Relaxed structures from a DFT study of Mg on Al's site at the Sb core of the 30° Shockley partial in AlSb (F-43m)

They can include metastable forms and reference structures, such as a clean host or a free molecule. Learned potentials proposed many of the starting structures, and made any amorphous part.

The defect in the dipole's cell (Al287MgSb288), relaxed in r2SCAN:
576
Lattice="23.3494 -21.4254 1.0394 22.1577 21.4254 -0.9375 0 0 17.4789" pbc="T T T"
Sb 13.612 10.246 -0.398
Al 16.153 11.127 -0.262
Al 31.296 11.14 -0.331
Sb 18.732 6.683 -0.212
Sb 26.311 6.667 -0.179
Al 21.26 7.56 -0.177
Al 28.827 7.553 -0.238
Sb 21.228 10.233 -0.193
Sb 28.792 10.224 -0.244
Al 23.752 11.116 -0.189
Sb 16.183 13.81 -0.235
Sb 23.75 13.788 -0.151
Al 18.721 14.694 -0.159
Al 26.267 14.676 -0.185
Sb 23.872 3.105 -0.091
Al 18.801 4.01 -0.139
Al 26.386 3.995 -0.117
Sb 26.287 17.342 -0.102
Sb 18.792 17.372 -0.065
Al 24.002 0.433 0.041
Al 16.597 0.458 0.029
Al 21.331 18.279 -0.04
Sb 14.155 -0.489 0.099
Al 14.139 -3.169 0.283
Al 29.271 -3.12 0.255
Sb 31.913 -7.56 0.423
Sb 34.464 -3.911 0.417
Al 11.69 -6.882 0.483
Al 34.445 -6.615 0.525
Sb 11.718 -4.261 0.481
Sb 9.136 -7.633 0.64
Al 6.63 -3.175 0.733
Al 37.024 -3.07 0.91
Sb 6.689 -0.532 0.874
Al 4.28 0.454 1.027
Sb 44.896 -0.465 1.171
Al 42.399 0.445 1.239
Sb 4.643 3.119 1.337
Sb 37.194 -0.411 1.375
Al 7.219 4.009 1.459
Sb 7.244 6.695 1.503
Al 37.581 4.076 1.617
Sb 37.625 6.737 1.658
Al 9.796 7.551 1.709
Sb 12.442 3.062 1.843
Sb 35.075 3.252 1.812
Al 32.589 7.617 1.804
Sb 32.571 10.276 1.828
Al 12.346 11.174 1.762
Sb 10.478 -0.669 1.9
Sb 14.915 6.683 1.871
Sb 30.097 6.676 1.938
Sb 17.432 10.246 1.935
Al 27.535 11.118 1.948
Al 14.959 4.002 1.953
Al 30.162 4.001 2.006
Sb 22.528 6.671 2.017
Al 17.448 7.566 1.959
Al 25.049 7.556 2.006
Sb 25.016 10.23 1.993
Al 19.964 11.128 1.99
Sb 19.979 13.806 2.029
Sb 27.529 13.789 1.982
Al 22.507 14.697 2.045
Sb 32.742 -0.456 2.12
Sb 20.077 3.114 2.07
Sb 27.655 3.105 2.071
Al 22.599 3.998 2.082
Sb 22.564 17.374 2.14
Al 25.09 18.284 2.113
Sb 25.304 -0.46 2.22
Al 12.84 0.416 2.21
Al 20.238 0.444 2.243
Al 27.815 0.433 2.182
Sb 17.733 -0.449 2.288
Sb 20.406 -18.3 2.398
Al 22.929 -17.396 2.363
Sb 23 -14.719 2.448
Al 22.994 -6.691 2.45
Sb 22.931 -4.017 2.374
Al 17.874 -3.123 2.398
Al 25.452 -3.131 2.382
Al 17.977 -13.808 2.508
Al 25.532 -13.831 2.462
Sb 25.553 -11.151 2.488
Sb 17.981 -11.137 2.533
Al 20.498 -10.251 2.486
Al 28.084 -10.261 2.536
Sb 20.473 -7.577 2.464
Sb 28.074 -7.582 2.503
Al 15.419 -6.705 2.543
Sb 15.374 -4.03 2.489
Sb 30.565 -4.013 2.482
Al 33.091 -3.079 2.534
Al 30.607 -6.69 2.584
Al 10.411 -3.254 2.571
Al 35.055 0.714 2.625
Sb 33.169 -11.176 2.692
Al 12.939 -10.29 2.672
Sb 12.922 -7.629 2.702
Sb 35.717 -7.554 2.741
Al 7.878 -6.725 2.836
Sb 7.885 -4.064 2.897
Al 38.266 -6.703 2.979
Mg 8.159 0.485 3.018
Sb 38.325 -4.023 3.071
Al 40.887 -3.147 3.167
Sb 3.097 -0.46 3.24
Al 0.604 0.45 3.301
Sb 41.15 -0.477 3.403
Al 38.653 0.397 3.512
Sb 8.538 3.168 3.647
Sb 38.806 3.097 3.753
Al 11.079 3.96 3.948
Sb 11.103 6.655 3.923
Al 36.371 7.607 3.862
Al 33.872 4.175 4.007
Sb 33.832 6.813 3.996
Al 13.626 7.577 4.032
Sb 13.623 10.268 3.973
Al 31.311 11.142 4.031
Al 28.835 7.567 4.127
Sb 28.8 10.238 4.123
Al 16.159 11.145 4.109
Sb 16.178 13.827 4.14
Sb 16.253 3.114 4.179
Sb 31.429 3.103 4.178
Al 18.787 3.998 4.235
Al 26.388 3.996 4.249
Sb 18.724 6.674 4.16
Sb 26.321 6.67 4.188
Al 21.254 7.557 4.194
Sb 21.23 10.234 4.176
Al 23.755 11.122 4.181
Sb 23.765 13.799 4.218
Al 18.717 14.701 4.216
Al 26.287 14.693 4.183
Al 31.523 0.407 4.33
Sb 23.877 3.107 4.276
Sb 18.775 17.378 4.318
Sb 26.339 17.367 4.269
Al 21.311 18.281 4.336
Sb 21.538 -0.456 4.415
Sb 29.022 -0.463 4.412
Al 16.401 0.448 4.44
Al 24.042 0.436 4.396
Sb 24.176 -18.295 4.543
Al 21.661 -3.127 4.55
Sb 13.875 -0.469 4.546
Al 19.15 -17.402 4.598
Al 26.722 -17.403 4.559
Sb 26.793 -14.72 4.648
Al 21.74 -13.826 4.638
Sb 24.262 -7.583 4.644
Sb 19.151 -4.02 4.579
Sb 26.732 -4.024 4.589
Al 29.258 -3.125 4.632
Sb 19.22 -14.723 4.676
Al 29.331 -13.824 4.72
Sb 21.756 -11.148 4.668
Sb 29.363 -11.139 4.735
Al 16.723 -10.256 4.728
Al 24.282 -10.26 4.668
Sb 16.699 -7.587 4.712
Al 19.211 -6.693 4.65
Al 26.791 -6.698 4.674
Al 14.091 -3.138 4.664
Sb 14.218 -11.164 4.824
Sb 31.918 -7.557 4.793
Sb 34.484 -3.908 4.781
Al 31.904 -10.252 4.853
Al 11.624 -6.686 4.865
Al 34.452 -6.614 4.891
Sb 11.58 -3.991 4.861
Sb 9.13 -7.617 5.001
Al 6.697 -3.132 5.149
Al 35.114 0.713 5.239
Al 37.066 -3.103 5.259
Sb 6.913 -0.478 5.315
Al 4.434 0.442 5.419
Sb 44.824 -0.462 5.563
Al 42.326 0.447 5.642
Sb 37.43 -0.478 5.722
Sb 4.653 3.126 5.695
Al 7.209 4.048 5.768
Sb 7.245 6.722 5.885
Al 37.609 4.078 5.955
Sb 37.635 6.738 6.026
Sb 35.119 3.229 6.136
Al 9.801 7.557 6.07
Al 12.347 11.178 6.133
Sb 12.398 3.06 6.218
Sb 14.902 6.667 6.245
Al 32.583 7.627 6.206
Sb 32.568 10.284 6.209
Al 14.941 3.98 6.334
Al 30.151 4.006 6.343
Sb 30.091 6.681 6.307
Al 17.439 7.557 6.331
Sb 17.428 10.238 6.302
Al 27.532 11.109 6.319
Sb 20.083 3.113 6.435
Sb 27.647 3.106 6.44
Sb 22.53 6.67 6.384
Al 25.05 7.553 6.372
Sb 25.013 10.226 6.361
Al 19.962 11.122 6.359
Sb 19.982 13.8 6.394
Sb 27.518 13.778 6.357
Al 22.509 14.695 6.41
Sb 32.961 -0.396 6.475
Al 22.603 3.997 6.45
Sb 22.567 17.372 6.5
Al 25.091 18.286 6.467
Sb 17.76 -0.457 6.586
Sb 25.273 -0.464 6.611
Al 20.259 0.443 6.574
Al 27.773 0.433 6.583
Al 22.916 -17.394 6.733
Sb 20.389 -18.299 6.772
Sb 22.995 -14.716 6.817
Al 25.526 -13.822 6.829
Sb 20.472 -7.578 6.839
Al 22.993 -6.694 6.823
Sb 15.378 -4.04 6.828
Sb 22.927 -4.02 6.75
Sb 30.591 -3.99 6.846
Al 17.878 -3.129 6.752
Al 25.447 -3.134 6.755
Al 12.648 0.434 6.785
Al 17.984 -13.805 6.874
Sb 17.984 -11.136 6.906
Sb 25.554 -11.143 6.856
Al 20.501 -10.251 6.858
Al 28.087 -10.252 6.909
Sb 28.084 -7.571 6.873
Al 15.427 -6.713 6.898
Al 33.123 -3.045 6.891
Al 12.938 -10.291 7.005
Sb 12.924 -7.631 6.991
Al 30.62 -6.674 6.952
Sb 33.172 -11.172 7.064
Sb 35.713 -7.55 7.115
Al 7.874 -6.77 7.215
Al 10.37 -3.271 7.172
Sb 7.865 -4.116 7.305
Al 38.26 -6.697 7.362
Sb 38.307 -4.015 7.47
Al 40.866 -3.135 7.551
Sb 3.091 -0.454 7.556
Al 0.607 0.46 7.636
Al 7.952 0.471 7.579
Sb 10.346 -0.654 7.801
Sb 41.057 -0.458 7.824
Al 38.55 0.471 7.97
Sb 8.453 3.105 7.975
Sb 38.788 3.144 8.138
Al 36.367 7.612 8.226
Al 11.046 3.918 8.33
Al 33.871 4.053 8.349
Sb 11.064 6.622 8.295
Sb 13.612 10.248 8.342
Sb 33.858 6.723 8.352
Al 13.602 7.551 8.401
Al 31.298 11.133 8.406
Sb 16.277 3.113 8.545
Sb 31.394 3.131 8.535
Sb 18.732 6.682 8.529
Al 28.827 7.552 8.5
Sb 21.231 10.237 8.547
Sb 28.792 10.223 8.494
Al 16.153 11.127 8.477
Sb 16.182 13.81 8.505
Al 31.608 0.468 8.617
Sb 23.872 3.104 8.648
Al 18.8 4.009 8.601
Al 26.387 3.994 8.622
Sb 26.311 6.667 8.56
Al 21.26 7.561 8.563
Al 23.756 11.122 8.551
Sb 23.757 13.797 8.589
Al 18.721 14.694 8.581
Al 26.276 14.688 8.554
Sb 26.301 17.363 8.639
Sb 29.1 -0.453 8.746
Sb 18.789 17.372 8.676
Al 21.327 18.279 8.701
Sb 21.492 -0.455 8.794
Al 24.003 0.432 8.778
Al 16.565 0.454 8.777
Sb 24.178 -18.289 8.905
Al 26.721 -17.39 8.912
Al 21.648 -3.127 8.92
Sb 14.108 -0.489 8.854
Al 19.149 -17.396 8.976
Sb 19.219 -14.718 9.049
Sb 26.79 -14.711 9.013
Al 21.739 -13.825 9.01
Sb 21.761 -11.147 9.038
Al 24.285 -10.258 9.039
Sb 24.27 -7.581 9.013
Al 19.199 -6.692 9.021
Al 26.797 -6.693 9.043
Sb 19.135 -4.017 8.95
Sb 26.743 -4.016 8.956
Al 14.14 -3.17 9.026
Al 29.272 -3.12 8.995
Al 29.327 -13.815 9.097
Sb 29.36 -11.133 9.111
Al 16.712 -10.258 9.097
Sb 16.684 -7.586 9.084
Sb 14.196 -11.144 9.19
Al 31.902 -10.253 9.224
Sb 31.913 -7.558 9.165
Al 11.687 -6.867 9.227
Sb 11.709 -4.237 9.225
Sb 34.464 -3.91 9.157
Al 34.445 -6.614 9.266
Sb 9.14 -7.64 9.375
Al 6.649 -3.153 9.504
Al 37.023 -3.069 9.65
Sb 6.691 -0.465 9.71
Al 4.244 0.48 9.799
Sb 44.882 -0.465 9.92
Al 42.389 0.447 9.983
Sb 37.193 -0.41 10.112
Sb 4.611 3.139 10.071
Al 7.183 4.007 10.153
Sb 7.239 6.69 10.25
Al 37.582 4.075 10.356
Sb 37.625 6.736 10.395
Al 9.792 7.545 10.448
Al 32.591 7.611 10.542
Al 12.344 11.168 10.503
Sb 12.438 3.07 10.568
Sb 35.075 3.253 10.551
Sb 14.911 6.679 10.609
Sb 32.574 10.269 10.564
Sb 10.432 -0.673 10.728
Al 14.966 4 10.693
Al 30.162 4 10.744
Sb 30.097 6.674 10.677
Al 17.446 7.564 10.7
Al 25.049 7.554 10.745
Sb 17.43 10.243 10.675
Sb 25.015 10.228 10.732
Al 19.963 11.126 10.73
Al 27.533 11.112 10.687
Sb 27.523 13.783 10.721
Sb 20.078 3.112 10.808
Sb 27.655 3.105 10.81
Al 22.6 3.996 10.821
Sb 22.528 6.67 10.756
Sb 19.978 13.805 10.768
Al 22.507 14.695 10.785
Sb 32.741 -0.456 10.86
Al 27.816 0.433 10.92
Sb 22.561 17.373 10.879
Al 25.086 18.28 10.853
Sb 17.733 -0.453 11.019
Sb 25.306 -0.46 10.957
Al 12.819 0.441 10.979
Al 20.239 0.443 10.977
Sb 20.402 -18.299 11.14
Al 22.924 -17.392 11.103
Sb 22.932 -4.018 11.112
Al 17.879 -3.126 11.136
Al 25.453 -3.131 11.12
Sb 22.996 -14.716 11.189
Al 17.978 -13.809 11.246
Al 25.526 -13.827 11.202
Sb 25.55 -11.148 11.23
Al 20.499 -10.252 11.224
Sb 20.475 -7.579 11.202
Sb 28.073 -7.578 11.247
Al 22.995 -6.693 11.189
Sb 15.379 -4.036 11.224
Sb 30.565 -4.012 11.222
Sb 17.982 -11.139 11.271
Al 28.081 -10.255 11.284
Al 15.425 -6.71 11.28
Al 30.607 -6.689 11.326
Al 10.401 -3.289 11.342
Al 33.091 -3.079 11.274
Sb 33.166 -11.182 11.434
Al 12.941 -10.296 11.406
Sb 12.927 -7.635 11.434
Al 35.054 0.715 11.365
Sb 35.715 -7.558 11.482
Al 7.879 -6.763 11.573
Sb 7.888 -4.101 11.636
Al 38.263 -6.705 11.719
Sb 38.322 -4.025 11.811
Al 8.162 0.452 11.756
Al 40.882 -3.148 11.907
Sb 3.072 -0.464 11.99
Al 0.582 0.456 12.05
Sb 41.14 -0.478 12.144
Al 38.645 0.398 12.253
Sb 8.503 3.079 12.326
Sb 38.804 3.098 12.494
Al 36.371 7.604 12.599
Al 11.082 3.904 12.693
Al 33.872 4.175 12.747
Sb 11.075 6.611 12.662
Sb 33.832 6.813 12.736
Sb 13.611 10.245 12.713
Al 13.608 7.548 12.772
Al 16.15 11.132 12.849
Al 31.314 11.127 12.769
Sb 16.257 3.11 12.918
Sb 31.428 3.104 12.917
Sb 18.725 6.673 12.899
Sb 26.321 6.669 12.926
Al 21.254 7.558 12.934
Al 28.835 7.563 12.866
Sb 21.231 10.234 12.916
Sb 28.8 10.234 12.861
Al 23.757 11.123 12.921
Sb 16.171 13.817 12.879
Al 26.291 14.694 12.924
Sb 23.877 3.106 13.014
Al 18.791 3.998 12.974
Al 26.389 3.995 12.988
Sb 23.768 13.801 12.957
Al 18.711 14.695 12.955
Sb 26.344 17.373 13.007
Sb 21.543 -0.457 13.148
Al 24.045 0.436 13.132
Al 31.522 0.408 13.07
Sb 18.769 17.372 13.057
Al 21.304 18.277 13.074
Sb 29.021 -0.462 13.152
Al 16.414 0.445 13.173
Sb 24.168 -18.292 13.285
Al 19.147 -17.401 13.339
Al 26.711 -17.393 13.305
Sb 19.153 -4.023 13.317
Sb 26.73 -4.021 13.33
Al 21.663 -3.129 13.288
Sb 13.891 -0.477 13.28
Sb 19.218 -14.722 13.417
Sb 26.786 -14.715 13.391
Al 21.736 -13.825 13.38
Sb 21.754 -11.147 13.409
Al 24.279 -10.259 13.41
Sb 24.261 -7.582 13.385
Al 19.213 -6.695 13.388
Al 26.788 -6.695 13.416
Al 14.102 -3.147 13.4
Al 29.257 -3.124 13.372
Al 29.328 -13.832 13.467
Sb 29.362 -11.146 13.478
Al 16.725 -10.259 13.466
Sb 16.702 -7.59 13.451
Sb 31.917 -7.56 13.534
Sb 34.482 -3.91 13.522
Sb 14.22 -11.168 13.56
Al 31.902 -10.257 13.595
Al 11.633 -6.709 13.601
Al 34.451 -6.617 13.632
Sb 11.598 -4.017 13.607
Sb 9.138 -7.635 13.738
Al 6.716 -3.163 13.869
Al 37.064 -3.104 14
Sb 6.978 -0.482 13.979
Al 35.112 0.714 13.979
Al 4.449 0.442 14.128
Sb 44.805 -0.466 14.303
Al 42.311 0.449 14.384
Sb 4.647 3.117 14.433
Sb 37.426 -0.479 14.464
Al 7.21 3.985 14.522
Sb 7.253 6.674 14.61
Al 37.607 4.079 14.696
Sb 37.633 6.739 14.767
Al 9.799 7.539 14.815
Sb 35.118 3.23 14.877
Al 32.583 7.626 14.948
Al 12.343 11.169 14.873
Sb 12.404 3.043 14.964
Sb 14.899 6.661 14.985
Sb 30.09 6.681 15.047
Sb 17.426 10.235 15.041
Sb 32.568 10.282 14.952
Al 14.946 3.976 15.073
Al 30.151 4.006 15.083
Sb 22.53 6.67 15.123
Al 17.437 7.554 15.069
Al 25.051 7.552 15.111
Sb 25.013 10.224 15.101
Al 19.96 11.12 15.098
Al 27.532 11.105 15.058
Sb 19.98 13.798 15.133
Sb 27.518 13.772 15.097
Al 22.508 14.693 15.149
Sb 32.959 -0.396 15.214
Sb 20.085 3.113 15.175
Sb 27.646 3.106 15.18
Al 22.605 3.997 15.189
Sb 22.566 17.37 15.235
Al 25.09 18.283 15.207
Sb 17.778 -0.459 15.316
Al 20.272 0.444 15.308
Al 27.771 0.433 15.323
Sb 25.271 -0.462 15.351
Sb 20.387 -18.298 15.514
Al 22.915 -17.393 15.479
Sb 22.926 -4.019 15.49
Al 17.882 -3.13 15.49
Al 25.446 -3.132 15.496
Al 12.68 0.417 15.519
Sb 22.992 -14.716 15.559
Al 17.983 -13.805 15.616
Al 25.523 -13.823 15.575
Sb 17.982 -11.135 15.647
Sb 25.552 -11.144 15.598
Al 20.499 -10.25 15.599
Al 28.085 -10.252 15.649
Sb 20.471 -7.577 15.581
Sb 28.083 -7.571 15.612
Al 15.43 -6.716 15.636
Al 22.991 -6.693 15.564
Sb 15.384 -4.044 15.568
Sb 30.59 -3.99 15.585
Al 33.122 -3.045 15.631
Al 12.941 -10.302 15.743
Sb 12.932 -7.645 15.729
Al 30.619 -6.674 15.691
Sb 33.169 -11.186 15.802
Sb 35.711 -7.557 15.854
Al 7.876 -6.785 15.945
Al 10.383 -3.299 15.906
Sb 7.873 -4.135 16.031
Al 38.257 -6.702 16.101
Sb 38.305 -4.019 16.209
Al 40.864 -3.138 16.29
Sb 3.099 -0.457 16.269
Al 8.004 0.447 16.299
Al 0.612 0.458 16.355
Sb 10.395 -0.685 16.494
Sb 41.053 -0.46 16.567
Al 38.548 0.471 16.712
Sb 8.467 3.083 16.733
Sb 38.787 3.145 16.878
Sb 11.067 6.613 17.038
Al 36.366 7.613 16.969
Al 11.059 3.906 17.083
Al 33.87 4.054 17.09
Sb 33.857 6.724 17.095
Al 13.602 7.549 17.143
Sb 16.28 3.114 17.286
Sb 31.393 3.131 17.276
Al 31.607 0.469 17.357
Sb 21.491 -0.454 17.536
Sb 29.099 -0.453 17.486
Sb 24.185 -18.293 17.645
Al 19.148 -17.396 17.717
Al 26.734 -17.404 17.672
Sb 19.133 -4.015 17.692
Sb 26.742 -4.016 17.696
Al 21.647 -3.126 17.661
Sb 19.218 -14.718 17.79
Sb 26.794 -14.722 17.752
Al 21.738 -13.824 17.753
Al 29.334 -13.834 17.825
Sb 21.759 -11.147 17.779
Sb 29.363 -11.147 17.84
Al 16.711 -10.256 17.839
Al 24.284 -10.258 17.78
Sb 16.682 -7.584 17.828
Sb 24.269 -7.58 17.753
Al 19.197 -6.69 17.762
Al 26.796 -6.692 17.782
Sb 14.195 -11.143 17.934
Al 31.902 -10.256 17.961
